At the r2SCAN+rVV10 level, a gain peak (mostly the O-H stretch of weakly hydrogen-bonded OH bonded to Si; the highest in wavenumber of 3 such) in the infrared difference spectrum (after less before, reacting groups only, field normal to the surface, 20 cm-1 line width) of the step Hf-O-H* + TiCl4 → Hf-O-TiCl3* + HCl (earlier: HfCl4 binds at O-H and loses Cl as HCl, then H2O replaces the grafted group's Cl with OH, releasing HCl (three times)) on α-cristobalite SiO2(101) with 4.9 single silanols per nm² (1.6 nm² cell) (remark: such values missed their lab check in r2SCAN+rVV10; the product may have lower forms) shows a vibrational frequency in the harmonic approximation of 3778 cm^-1.